Calculated properties

SiO2(101) surface (α-cristobalite) bearing 4.9 OH/nm² as single silanols, reaction O-H* + SiMe2(NMe2)2 → O-SiMe2(NMe2)* + HNMe2 (first ligand exchange), 1.63 nm² cell by ωB97M-V//r²SCAN+rVV10 with a CCSD(T) cluster correction (remark: r2SCAN+rVV10 missed its lab check on barriers; a higher saddle may lie on the way) -> ΔE‡ (from the adsorbed state) 0.48 eV, saddle-point energy relative to the separated reactants -0.50 eV
nitrogen substituting for oxygen in amorphous indium gallium zinc oxide (In:Ga:Zn = 4:2:3), at an O site originally bonded to In at 2.07 Å, In at 2.10 Å, In at 2.17 Å by r²SCAN (remark: a learned potential made the glass; not checked against measurements, and a related check on crystals missed; the RPA puts such levels lower in energy; one site in one model) -> charge-state transition level (+1/-1) under the CBM 0.33 eV
reaction Ru(EtCp)(dmpd)* → Ru(EtCp)* + dmpd* on Ru(0001) precovered with 0.6 dmpd per nm², 1.59 nm² cell, dmpd: 2,4-dimethylpentadienyl by r²SCAN+rVV10//rev-vdW-DF2 (remark: the same calculation in rev-vdW-DF2 missed its lab check on clean surfaces' barriers; the path may rise further; any barrier to entering the layer is left out; only an estimate, as no saddle converged; further bonds break past the saddle) -> apparent activation energy relative to the gas-phase reactant -0.69 eV
ZnEt2 adsorbed on TiN(111), with a full layer of O in the places of the next N, coverage 0.68 per nm², intact by r²SCAN+rVV10 (remark: an idealized termination) -> shortest nonbonded Zn···Ti distance between adsorbate Zn and surface Ti 4.08 Å, largest change in Zn–C bond distance upon adsorption 0.010 Å
amorphous InGaZnO4 generated with a cooling rate of 270 K/ps, 13 non-hydroxyl O atoms (those within 4 Å of the defect) at interstitial H (charge +1; as a hydroxyl; nearest metals Zn at 2.4 Å, Zn at 2.6 Å, In at 2.7 Å, Ga at 3.0 Å and In at 3.0 Å) by r²SCAN (remark: not checked against measurements; a learned potential made the glass; includes a lasting rearrangement of the glass; without the cell's charged background, about 0.2 eV higher per unit of positive charge) -> initial-state contribution to the mean oxygen 1s binding-energy shift from the same atoms in the absence of the defect 0.03 eV
amorphous In-Ga-Zn-O (In:Ga:Zn = 2:1:2), O atom (bonded to 3 In and 1 Zn; 3.10 Å from the defect) at an O vacancy (charge 0; the missing O was bonded to 2 In, 1 Ga and 1 Zn; nearest metals Zn at 1.5 Å, In at 1.9 Å, Ga at 2.5 Å, In at 2.6 Å and Zn at 3.1 Å) by HSE06 on r²SCAN geometries (remark: such values missed their lab check; a learned potential made the glass) -> C_Q(¹⁷O) 2.47 MHz
CH3C adsorbed on the W(110) surface by rev-vdW-DF2 -> adsorbate net charge from Bader charge analysis -0.93 e, work function shift on adsorption at 1 adsorbate per 1.14 nm² -0.23 eV, highest unscaled harmonic adsorbate frequency ω_max 2972 cm-1
beta-Si3N4 (P63/m), interstitial O next to interstitial O, in its lowest form at each charge by HSE (remark: not checked against measurements) -> relaxation volume in charge state -1 with the Fermi level at the valence band maximum 11.7 Å3, trace of the relaxation volume tensor for q = -1, E_F at the CBM 9.5 Å3